{"compound": "Ni8Au", "space_group": "I4/mmm", "system": "Pd substituting for Ni (next to 2 Au and 10 Ni), 6.25% Pd", "method": "DFT (PBEsol)", "D(E) averaged from about 0.4 eV below to about 0.4 eV above E_F [states/eV per atom]": 1.493, "spin polarization near E_F [%]": -64.76, "net μ_spin per cell [μ_B]": 9.414, "maximum local spin moment [μ_B]": 0.651}
{"compound": "MgCs3H5", "space_group": "I4/mcm, tetragonal", "system": "substitutional bismuth impurity at the magnesium site, 1 in every 4 substituted", "method": "HSE06 hybrid DFT", "remark": "doubtful", "calculated widest DOS gap near the Fermi level E_F [eV]": 1.437}
{"compound": "In2Al2AsSb3", "space_group": "Pm", "system": "Ga substituting for In (next to 4 Sb), 1 in 8", "method": "r²SCAN0", "calculated widest DOS gap near the Fermi level E_F [eV]": 1.390, "calculated E_gap (HOMO-LUMO) [eV]": 1.390}
{"compound": "PdRh4Ti5", "space_group": "P4/mmm, tetragonal", "system": "(1 0 1) slab, 11.5 Å thick layer", "method": "SOGGA", "D(E) averaged from about 0.2 eV below to about 0.2 eV above E_F [states/eV per atom]": 0.977}
{"compound": "MnAgBr3", "space_group": "C2/m, monoclinic", "system": "neutral silver vacancy, 30-atom supercell", "method": "DFT (PBEsol)", "mean outward relaxation of the nearest neighbours around the defect [Å]": -0.131, "largest atomic shift in the host crystal [Å]": 1.430}
{"compound": "Pb2Lu", "space_group": "I4/mmm, tetragonal", "system": "(1 0 0) slab, 9.6 Å thick layer", "method": "HISS", "work function [eV]": 3.4}
{"compound": "silver thioarsenate (Ag3AsS4)", "space_group": "I-42m, tetragonal", "system": "(1 0 0) slab, 11.3 Å thick layer", "method": "optPBE-vdW", "remark": "doubtful: it includes the strain energy of another functional's geometry", "surface energy [J/m2]": 0.4}
{"compound": "Pt2MoSe5Te", "space_group": "Cm, monoclinic", "method": "rev-vdW-DF2", "heat of formation [eV per atom]": -0.3}
{"compound": "ZnCdMg2Se4", "space_group": "P3m1, trigonal", "system": "neutral cadmium vacancy, pure-element reservoirs, 32-atom supercell", "method": "DFT (PBEsol)", "defect formation energy [eV]": 3.3}
{"compound": "Bi6AgPt", "space_group": "R-3, rhombohedral", "system": "substitutional gold impurity at the silver site, 1 in every 4 substituted", "method": "DFT (PBEsol)", "substitution energy E_sub [eV]": -0.5}
{"compound": "Hf2B3", "space_group": "Cmcm, orthorhombic", "system": "substitutional gallium impurity at the boron site (site 3 of 3), 1 in every 30 substituted", "method": "HISS", "D(E) averaged from about 0.4 eV below to about 0.4 eV above E_F [states/eV per atom]": 0.175}
{"compound": "TiZr2HfTe8", "space_group": "P2/m, monoclinic", "method": "OFR2", "D(E) averaged from about 0.4 eV below to about 0.4 eV above E_F [states/eV per atom]": 0.370}
{"compound": "Pb4SrSe2S3", "space_group": "Immm, orthorhombic", "method": "HSE06 hybrid DFT", "average distance from S to its 6 nearest neighbors [Å]": 3.017}
{"compound": "PtLa6Se5", "space_group": "C2/m, monoclinic", "system": "(0 1 0) slab, 6.4 Å thick layer", "method": "DFT (PBEsol)", "surface energy [J/m2]": 1.0}
{"compound": "Pt2GeBi", "space_group": "Pbcm", "method": "r²SCAN+SOC", "D(E) averaged from about 0.4 eV below to about 0.4 eV above E_F [states/eV per atom]": 0.432}
{"compound": "Ni7Pd3Fe2", "space_group": "Cmmm, orthorhombic", "method": "OFR2", "net spin moment [Bohr magnetons per atom]": 1.0}
{"compound": "Pb8S5Se3", "space_group": "P2/m, monoclinic", "system": "neutral sulfur vacancy (site 4 of 4), 32-atom supercell", "method": "sX-LDA", "calculated E_gap (HOMO-LUMO) [eV]": 0.000}
{"compound": "WAl5", "space_group": "P6322", "system": "Nb substituting for W, 1 in 6", "method": "HSE06 hybrid DFT", "D(E) averaged from about 0.4 eV below to about 0.4 eV above E_F [states/eV per atom]": 0.137}
{"compound": "Mg2Cd3Se2Te3", "space_group": "Imm2", "system": "(010) surface, 8.9 Å film", "method": "DFT-LDA", "calculated band-gap energy [eV]": 1.6}
{"compound": "In3Ga3Se8", "space_group": "R-3m", "system": "S substituting for Se (next to 2 Ga and 2 In), 1 in 16", "method": "BEEF-vdW", "remark": "doubtful: it includes the strain energy of another functional's geometry", "substitution energy E_sub [eV]": -0.1}
{"compound": "CaCuAl", "space_group": "I4/mmm", "system": "neutral Al interstitial, 30-atom cell", "method": "DFT-LDA", "D(E) averaged from about 0.4 eV below to about 0.4 eV above E_F [states/eV per atom]": 0.391}
{"compound": "PbCuAsS3", "space_group": "Pmn21, orthorhombic", "system": "neutral hydrogen interstitial defect, pure-element reservoirs, 24-atom supercell", "method": "DFT (PBEsol)", "defect formation energy [eV]": 0.8}
{"compound": "KNa2PO3S", "space_group": "Cm", "method": "HSE06 hybrid DFT", "calculated widest DOS gap near the Fermi level E_F [eV]": 5.301, "calculated E_gap (HOMO-LUMO) [eV]": 5.301}
{"compound": "VZnO3", "space_group": "Pnma, orthorhombic", "system": "(1 0 0) slab, 7.7 Å thick layer", "method": "HSE06 hybrid DFT", "remark": "doubtful", "calculated band-gap energy [eV]": 1.0}
{"compound": "dinickel silicide (Ni2Si)", "space_group": "Fm-3m, cubic", "method": "DFT-LDA", "D(E) averaged from about 0.2 eV below to about 0.2 eV above E_F [states/eV per atom]": 0.687, "average Fermi velocity [10⁵ m/s]": 4.396}
{"compound": "Li2RbF3", "space_group": "I4/mmm, tetragonal", "system": "neutral lithium vacancy, 30-atom supercell", "method": "r2SCAN meta-GGA", "calculated widest DOS gap near the Fermi level E_F [eV]": 8.288, "calculated E_gap (HOMO-LUMO) [eV]": 0.000}
{"compound": "NiTaHfSi2", "space_group": "C2/m, monoclinic", "system": "(0 1 0) slab, 3.8 Å thick layer", "method": "r²SCAN+rVV10", "remark": "doubtful: it includes the strain energy of another functional's geometry", "surface energy [J/m2]": 2.7}
{"compound": "MoZnF6", "space_group": "C2/m, monoclinic", "system": "isolated sheet, 2-layer slab", "method": "rVV10", "net spin moment [Bohr magnetons per atom]": 0.2}
{"compound": "TaPd", "space_group": "P4/nmm", "system": "Ga substituting for Pd, 1 in 16", "method": "r2SCAN meta-GGA", "substitution energy E_sub [eV]": 0.5}
{"compound": "Au4NiY5", "space_group": "P4/mmm, tetragonal", "system": "(1 1 0) slab, 5.0 Å thick layer", "method": "DFT (PBEsol)", "D(E) averaged from about 0.2 eV below to about 0.2 eV above E_F [states/eV per atom]": 0.992}
{"compound": "WVTaSi6", "space_group": "Fmm2, orthorhombic", "system": "(1 0 0) slab, 9.1 Å thick layer", "method": "HSE06 hybrid DFT", "remark": "doubtful: it includes the strain energy of another functional's geometry", "surface energy [J/m2]": 2.4}
{"compound": "HgCsFCl2", "space_group": "P21/m, monoclinic", "method": "r2SCAN meta-GGA", "unit cell dimension a [Å]": 7.558, "unit-cell edge length b [Å]": 4.619, "c-axis lattice parameter [Å]": 8.457}